| Formula | Theory | Remark | Result |
|---|---|---|---|
| Sc(0001)/BiOI monolayer junction | r2SCAN+rVV10 with HSE06 band edges | this method failed a lab check: a barrier's change between two contacts, against spectra | ΦBn -0.842 eV |
| ZnAs(100) with a ZrB12(100) overlayer | r2SCAN+rVV10 with HSE06 band edges | this method failed a lab check: a barrier's change between two metals on one substrate | ΦBn 0.74 eV; ΦBp 0.17 eV |
| Nb(110) bonded to orthorhombic perovskite-type LaScO3(010) | r2SCAN+rVV10 with HSE06 band edges | - | ΦBn 2.10 eV |
| Bi2O3(10-1) with a TiSi2(010) [Fddd] overlayer | r2SCAN+rVV10 with HSE06 band edges | this method failed a lab check: a barrier's change between two metals on one substrate | ΦBn 0.84 eV |
| Sc(10-10)/Bi2Te3 monolayer junction | r2SCAN+rVV10 with HSE06 band edges | the sheet didn't stay whole; this method failed a lab check: a barrier's change between two contacts, against spectra | ΦBn -0.624 eV; ΦBp 1.062 eV |
| Bi2Se3O10(11-1) with a RhTe(10-11) overlayer | r2SCAN+rVV10 with HSE06 band edges | this method failed a lab check: a barrier's change between two metals on one substrate | ΦBn 1.50 eV |
| monoclinic BiVO4(010) with a TmTl(100) overlayer | r2SCAN+rVV10 with HSE06 band edges | this method failed a lab check: a barrier's change between two metals on one substrate; 4f levels left out | ΦBn 0.15 eV |
| VN(100)/Bi2Se3 monolayer junction | r2SCAN+rVV10 with HSE06 band edges | this method failed a lab check: a barrier's change between two contacts, against spectra | ΦBn -0.978 eV |
| I41md NbAs(001) on P-43m Cu3TaSe4(100) | r2SCAN+rVV10 with HSE06 band edges | this method failed a lab check: a barrier's change between two metals on one substrate | ΦBn 0.65 eV; ΦBp 1.75 eV |
| InS(100) with a NiAs(10-11) overlayer | r2SCAN+rVV10 with HSE06 band edges | this method failed a lab check: a barrier's change between two metals on one substrate | ΦBn 0.04 eV |
| P4/nmm InBi(001) on R-3m Ge4As2Te7(0001) | r2SCAN+rVV10 with HSE06 band edges | this method failed a lab check: a barrier's change between two metals on one substrate | ΦBn 0.24 eV |
| Sb(0001)/BiOI monolayer junction | r2SCAN+rVV10 with HSE06 band edges | this method failed a lab check: a barrier's change between two contacts, against spectra | ΦBn -0.353 eV |
| CuTe on GaN(000-1) | r2SCAN with HSE06 band edges | this method failed its lab check | ΦBn 2.08 eV; ΦBp 1.08 eV |
| Bi2Se3O10(110) with a Sb2Te(0001) overlayer | r2SCAN+rVV10 with HSE06 band edges | this method failed a lab check: a barrier's change between two metals on one substrate | ΦBn 1.28 eV |
| monolayer Bi2Se3 on Ti2CCl2 | r2SCAN+rVV10 with HSE06 band edges | this method failed a lab check: a barrier's change between two contacts, against spectra | ΦBn -0.722 eV |
| W(110)/BiOBr monolayer junction | r2SCAN+rVV10 with HSE06 band edges | this method failed a lab check: a barrier's change between two contacts, against spectra | ΦBn -0.648 eV |